[MACE-MPA-0 (machine-learned potential)] Si3Y in Pm-3m, cubic: longitudinal acoustic velocity (polycrystalline average) = 5.939 km s⁻¹, polycrystalline transverse sound velocity = 2.613 km s⁻¹, Debye temperature (elastic) = 335.2 K
[DFT (r2SCAN)] AgSbSn in F-43m, cubic: longitudinal acoustic velocity (polycrystalline average) = 3.125 km s⁻¹, polycrystalline transverse sound velocity = 0.941 km s⁻¹, Debye temperature (elastic) = 107.4 K
[MACE-MPA-0 (machine-learned potential)] Hg3MgTe4 in P-43m, cubic: longitudinal acoustic velocity (polycrystalline average) = 2.918 km s⁻¹, polycrystalline transverse sound velocity = 1.472 km s⁻¹, Debye temperature (elastic) = 148.2 K
[SevenNet-l3i5 (machine-learned potential)] CoMnV6 in Pm-3, cubic: longitudinal acoustic velocity (polycrystalline average) = 6.711 km s⁻¹, polycrystalline transverse sound velocity = 3.140 km s⁻¹, Debye temperature (elastic) = 452.3 K
[optPBE-vdW] Be4FeGe in F-43m, cubic: longitudinal acoustic velocity (polycrystalline average) = 6.603 km s⁻¹, polycrystalline transverse sound velocity = 3.506 km s⁻¹, Debye temperature (elastic) = 559.6 K
[PET-MAD-S 1.6 (machine-learned potential)] F6Fr2Pd in Fm-3m, cubic: longitudinal acoustic velocity (polycrystalline average) = 3.087 km s⁻¹, polycrystalline transverse sound velocity = 1.699 km s⁻¹, Debye temperature (elastic) = 206.6 K
[PET-OMat-S (machine-learned potential)] AgPt4U in F-43m, cubic: longitudinal acoustic velocity (polycrystalline average) = 4.114 km s⁻¹, polycrystalline transverse sound velocity = 2.242 km s⁻¹, Debye temperature (elastic) = 284.4 K
[hybrid DFT (HSE06)] AsSc4Te2Ti in P2/m, monoclinic (remark: not the ground state): longitudinal acoustic velocity (polycrystalline average) = 4.435 km s⁻¹, polycrystalline transverse sound velocity = 2.363 km s⁻¹, Debye temperature (elastic) = 272.9 K